WNb5Al2 (P-4m2) by PET-OMat-S (machine-learned potential) → C44 53.45 GPa, polycrystalline Poisson's ratio ν (Hill average) 0.341, v$_L$ (polycrystal) 5.282 km s⁻¹, polycrystalline transverse sound velocity 2.593 km s⁻¹, θ$_D$ from the mean sound velocity 335.2 K
ordered Hf$_{1.5}$Ti$_{0.5}$CSe (P-3m1) by SevenNet-l3i5 (machine-learned potential) → C44 81.03 GPa, polycrystalline Poisson's ratio ν (Hill average) 0.288, v$_L$ (polycrystal) 5.138 km s⁻¹, polycrystalline transverse sound velocity 2.804 km s⁻¹, θ$_D$ from the mean sound velocity 373.5 K